Computed values

the aqueous equilibrium [MoO2(OH)2(H2O)] + C2H4O3 ⇌ [MoO2(C2H3O3)(OH)(H2O)] + H2O, ligand, in any protonation state: glycolate | ωB97M-V/SMD//B3LYP-D4 with no outer waters (remark: not checked against measurements, and ωB97M-V/SMD's mean absolute error on binding constants is 8.1 log units) | log K at 25 °C 1.6 | ΔG° of reaction at 25 °C -9.4 kJ mol⁻¹
hydroxylated α-Al2O3(0001) surface with 15.3 bridging OH groups per nm², I atom (bonded to Si; accepting 2 H bonds from O; one of 2 alike) of intact adsorbed SiH2I2, surface coverage 0.73 nm⁻² | HSE06 ΔSCF on r²SCAN+rVV10 geometries (remark: its lab check passed, but had no case like this) | I 3d5/2 binding energy (referenced to the vacuum level of the adsorbate-free surface, calibrated to one measured line) 623.24 eV